1. HF₂⁻/NH₄⁺ etching of the Si-H bond of the Si(GeH₃)₃-H cluster (model for SiGe) in water, 3 extra explicit H2O, [preassociated etchant] = 1 M, associative mechanism: PBE0-D3(BJ)/SMD//B3LYP-D4 (remark: this method missed its lab check) Gibbs energy of the reactant complex relative to the separated reactants (25 °C) 24.2 kJ/mol, Gibbs energy of the intermediate relative to the separated reactants (adduct, 25 °C) 67.5 kJ/mol, Gibbs energy of the second transition state relative to the separated reactants (Si-H breaks and H transfer, 25 °C) 87.1 kJ/mol, Gibbs energy of the product complex relative to the separated reactants (25 °C) -11.9 kJ/mol
2. cubic Y₂O₃ in Ia3̄, #206, Si-Ca pair (SiY–CaY), charge +1, C1 symmetry, atom: the defect's Si, with 4 O as neighbours: DFT-r2SCAN single-atom (Einstein) wavenumber (stiffest axis, with all other atoms held) 601 cm-1, single-atom (Einstein) wavenumber (middle axis, with all other atoms held) 575 cm-1, single-atom (Einstein) wavenumber (softest axis, with all other atoms held) 554 cm-1